Simulation summary

Crystal  Space group  Theory  Remark  Energy of mixing from YB2 and ZrB2 in the P6/mmm structure [meV/atom]
B4YZr  Immm  DFT-PBEsol  doubtful: it includes the strain energy of another functional's geometry  21.45